rutile O2Sn (P42/mnm, tetragonal), (0 0 1) facet, 6.4 Å thick film; HSE06@PBE; ionization energy: 8.35 eV [observed: O2Sn (P42/mnm): ionisation energy = 7.9 eV (valence band maximum relative to vacuum)]
BaCaO6Ti2 (P4/mmm, tetragonal); MACE-MPA-0 (machine-learned potential); volume: 12.4 Å^3/atom
B1 NZr, (0 0 1) facet, 6.8 Å thick film; PBE; density of states N(E) averaged over approximately EF ± 0.2 eV: 0.319 states/eV per atom
beta-N4Si3 (P63/m, hexagonal), neutral Li interstitial defect, supercell of 42 atoms; r²SCAN; calculated width of the largest electronic gap close to EF: 4.903 eV; calculated ε(lowest unoccupied) − ε(highest occupied): 0.000 eV [observed: undoped N4Si3 (amorphous): band gap = 5.0 eV (298 K)]